According to ωB97X-D3(BJ), gaseous CF3CF=CH2⁻ (doublet, anion of: 2,3,3,3-tetrafluoropropene) (remark: the ion is at best metastable) has a lowest Hirshfeld spin population on one C atom that bears no H of 0.08, a highest Hirshfeld spin population on one C atom that bears no H of 0.33, a lowest Hirshfeld spin population among the fluorine atoms of 0.00 and a most positive spin population of an individual fluorine atom from Hirshfeld analysis of 0.05.
According to ωB97X-D3(BJ), gaseous c-C5HF7⁻ (doublet, anion of: 1,3,3,4,4,5,5-heptafluorocyclopentene) has a lowest Hirshfeld spin population on one C atom that bears no H of 0.01, a highest Hirshfeld spin population on one C atom that bears no H of 0.43, a lowest Hirshfeld spin population among the fluorine atoms of 0.00 and a most positive spin population of an individual fluorine atom from Hirshfeld analysis of 0.07.